Calculated properties

Formula & Symmetry & Case & Method & Result & measured \\
\hline
triclinic Rb₁₀MnGa₃Al₆O₂₀(OH)₄ & P1 & - & r2SCAN+rVV10 & volumetric mass density 3.89 g cm⁻³; E_compound − E_competing phases 29 meV atom⁻¹; cohesive energy Ec 4.78 eV per atom & - \\
orthorhombic CaIn₂O₄ & Cmcm & - & r2SCAN & volumetric mass density 6.26 g cm⁻³; cohesive energy Ec 4.86 eV per atom & - \\
tetragonal NaGaSe₂ & I4/mcm & - & r2SCAN+rVV10 & volumetric mass density 4.60 g cm⁻³; E_compound − E_competing phases 10 meV atom⁻¹; cohesive energy Ec 3.39 eV per atom & - \\
tetragonal MnCuAs & P4/nmm & - & r2SCAN+rVV10 & volumetric mass density 7.22 g cm⁻³; E_compound − E_competing phases 55 meV atom⁻¹; cohesive energy Ec 3.80 eV per atom; electronic DOS g(EF) 0.15 per eV per atom & - \\
LiMgGaAlPbBi & P3 & - & r2SCAN & volumetric mass density 6.14 g cm⁻³; E_compound − E_competing phases 77 meV atom⁻¹; cohesive energy Ec 2.66 eV per atom; electronic DOS g(EF) 0.20 per eV per atom & - \\
rhombohedral V₃W₅Cu₂ & R3̄m & - & r2SCAN & volumetric mass density 13.67 g cm⁻³; E_compound − E_competing phases 224 meV atom⁻¹; cohesive energy Ec 6.02 eV per atom; electronic DOS g(EF) 0.63 per eV per atom & - \\
hexagonal Ti₅Ta₅N₈ & P6₃/mmc & - & r2SCAN & volumetric mass density 10.63 g cm⁻³; E_compound − E_competing phases 43 meV atom⁻¹; cohesive energy Ec 7.17 eV per atom; electronic DOS g(EF) 0.46 per eV per atom & - \\
rhombohedral Sr₂Fe₅Pt₁₂ & R3̄m & - & r2SCAN & volumetric mass density 14.56 g cm⁻³; E_compound − E_competing phases 93 meV atom⁻¹; cohesive energy Ec 5.42 eV per atom; electronic DOS g(EF) 0.83 per eV per atom & - \\
orthorhombic TmWO₃(PO₄) & P2₁2₁2₁ & - & r2SCAN+rVV10 & volumetric mass density 6.74 g cm⁻³; E_compound − E_competing phases 142 meV atom⁻¹ & - \\
triclinic Bi₃V₁₆O₃₂ & P1 & - & r2SCAN+U & volumetric mass density 5.57 g cm⁻³; E_compound − E_competing phases 13 meV atom⁻¹ & - \\
orthorhombic RuBi₃ & Pnma & - & r2SCAN+rVV10 & volumetric mass density 11.06 g cm⁻³; cohesive energy Ec 3.53 eV per atom; electronic DOS g(EF) 0.418 per eV per atom & - \\
trigonal InTi₃S₆ & P3̄1m & - & r2SCAN & volumetric mass density 3.22 g cm⁻³; E_compound − E_competing phases 38 meV atom⁻¹; cohesive energy Ec 4.80 eV per atom; electronic DOS g(EF) 0.39 per eV per atom & - \\
BaSn2O5 & P212121 & - & r2SCAN & volumetric mass density 6.39 g cm⁻³; E_compound − E_competing phases 32 meV atom⁻¹; cohesive energy Ec 5.05 eV per atom & - \\
cubic ordered W₀.₅Mo₀.₅N₂ & Pm3̄n & spin polarization neglected & r2SCAN & volumetric mass density 3.09 g cm⁻³; cohesive energy Ec 5.66 eV per atom & - \\
Sn3Ge & P-4m2 & - & r2SCAN & volumetric mass density 5.55 g cm⁻³; E_compound − E_competing phases 40 meV atom⁻¹; cohesive energy Ec 3.38 eV per atom; electronic DOS g(EF) 0.04 per eV per atom & - \\
monoclinic Ge₂MoO₇ & P2₁/c & - & r2SCAN+rVV10 & volumetric mass density 5.80 g cm⁻³; E_compound − E_competing phases 111 meV atom⁻¹; cohesive energy Ec 5.27 eV per atom & - \\
hexagonal Mg₅B₄ & P6/mmm & - & r2SCAN & volumetric mass density 2.11 g cm⁻³; E_compound − E_competing phases 96 meV atom⁻¹; cohesive energy Ec 3.73 eV per atom; electronic DOS g(EF) 0.23 per eV per atom & - \\
orthorhombic TeO₃ & Fddd & - & r2SCAN & volumetric mass density 5.20 g cm⁻³; E_compound − E_competing phases 53 meV atom⁻¹; cohesive energy Ec 3.58 eV per atom & TeO3 (amorphous): density 5075 kg/m³ \\
HfMnZn2 & P-6m2 & - & r2SCAN & volumetric mass density 9.52 g cm⁻³; E_compound − E_competing phases -3 meV atom⁻¹; cohesive energy Ec 3.36 eV per atom; electronic DOS g(EF) 0.42 per eV per atom & - \\
triclinic CaVC & P1̄ & - & r2SCAN & volumetric mass density 2.73 g cm⁻³; E_compound − E_competing phases 191 meV atom⁻¹; cohesive energy Ec 5.03 eV per atom & - \\
monoclinic Cu₂SnPS₄F & P2₁/c & spin polarization neglected & r2SCAN+rVV10 & volumetric mass density 4.20 g cm⁻³; cohesive energy Ec 3.86 eV per atom & - \\
orthorhombic ZnSc₂S₄ & Pnma & - & r2SCAN & volumetric mass density 3.25 g cm⁻³; E_compound − E_competing phases 29 meV atom⁻¹; cohesive energy Ec 4.86 eV per atom & - \\
monoclinic Ag₃GaSnO₅ & P2/c & - & r2SCAN+rVV10 & volumetric mass density 7.42 g cm⁻³; E_compound − E_competing phases 31 meV atom⁻¹; cohesive energy Ec 4.21 eV per atom & - \\
cubic ScTa₃N₆ & Ia3̄ & - & r2SCAN+rVV10 & volumetric mass density 9.57 g cm⁻³; E_compound − E_competing phases -10 meV atom⁻¹; cohesive energy Ec 7.32 eV per atom & - \\
trigonal MgTiTe & P3 & - & r2SCAN+rVV10 & volumetric mass density 3.99 g cm⁻³; E_compound − E_competing phases 151 meV atom⁻¹; cohesive energy Ec 3.61 eV per atom; electronic DOS g(EF) 0.27 per eV per atom & - \\
monoclinic La₂VO₅ & P2₁/m & - & r2SCAN+U & volumetric mass density 5.54 g cm⁻³; E_compound − E_competing phases 41 meV atom⁻¹ & - \\
Ba2GaO3 & P21/c & - & r2SCAN & volumetric mass density 5.62 g cm⁻³; E_compound − E_competing phases 30 meV atom⁻¹; cohesive energy Ec 5.09 eV per atom & - \\
AuTaO4 & P21/c & - & r2SCAN & volumetric mass density 10.43 g cm⁻³; E_compound − E_competing phases 95 meV atom⁻¹; cohesive energy Ec 5.56 eV per atom & - \\
MoO & P21/m & - & r2SCAN & volumetric mass density 7.63 g cm⁻³; E_compound − E_competing phases 101 meV atom⁻¹; cohesive energy Ec 5.72 eV per atom; electronic DOS g(EF) 0.22 per eV per atom & - \\
MnThN3 & Pm-3m & - & PBEsol & volumetric mass density 10.26 g cm⁻³; E_compound − E_competing phases 170 meV atom⁻¹; electronic DOS g(EF) 0.69 per eV per atom & - \\
La3ZrN4 & C2/m & - & r2SCAN & volumetric mass density 6.88 g cm⁻³; E_compound − E_competing phases 19 meV atom⁻¹; cohesive energy Ec 6.21 eV per atom; electronic DOS g(EF) 0.25 per eV per atom & - \\
rhombohedral NiIn₂GeO₆ & R3 & - & r2SCAN+U & volumetric mass density 6.87 g cm⁻³; E_compound − E_competing phases 66 meV atom⁻¹ & - \\